Simulation summary

Σ5(310) grain boundary in copper with carbon segregated to interstitial site 1 by LDA (VASP, on a learned potential's structure) => mean segregation energy ΔE$_{seg}$ per point defect -0.8 eV, grain boundary energy 0.406 J/m2
boron impurity occupying silicon site 1 in plane 5, surrounded by 4 Si, at an amorphous Ti$_{0.50}$Si$_{0.50}$ contact on silicon (sample 1) by r²SCAN (VASP, relaxed, k points: 6) => E$_{seg}$ (bulk → site) -0.553 eV, Φ$_{Bn}$ shift 0.859 eV, volume change on adding the dopant -11.2 Å^3
As hopping along O-Si⁴⁺-O at a thick Si(001)/SiO2 interface, model F (around 27: Si-O-Si 159° and 179°) at +4.0% strain by hybrid DFT (HSE06) => E$_f$ (relative to the atom in c-Si) 3.18 eV, reaction energy ΔE for the diffusion step -1.29 eV
Al for Si in plane 2 (site 1, with 4 Si as neighbours) at a contact of amorphous Mo0.33Si0.67 on Si, sample 1 by PET-MAD (a learned potential, unrelaxed) => E$_{seg}$ (bulk → site) -0.211 eV
substitutional Sn on Si site 3 (2 Ti and 3 Si neighbors) in layer 2 of the a-Ti$_{0.50}$Si$_{0.50}$/Si interface (sample 23) by HSE06+SOC => E$_{seg}$ (bulk → site) -0.187 eV, Φ$_{Bn}$ shift -0.0923 eV
Sb for Si in plane 4 (site 3, with 4 Si as neighbours) at a contact of amorphous Ni0.50Si0.50 on Si, sample 4 by r²SCAN (VASP, relaxed) => E$_{seg}$ (bulk → site) -0.633 eV, Φ$_{Bn}$ shift -0.974 eV, volume change on adding the dopant 8.51 Å^3
oxygen on a monolayer of Pt on Ir on Pt(111) at -2% strain by r²SCAN (VASP, four layers) => ΔE$_{ads}$(O, θ = 1/4 ML) -0.91 eV, differential O adsorption energy from 1/4 to 1/2 ML -0.354 eV, change in surface work function upon adsorption of 1/4 ML 0.34 eV, vertical vibrational frequency of oxygen at a coverage of 1/4 monolayer 475 cm^-1
Σ27(115) grain boundary in Ir with substitutional Cl at the loose site by PET-MAD (a learned potential) => mean segregation energy ΔE$_{seg}$ per point defect -2.42 eV, GB excess volume 0.877 Å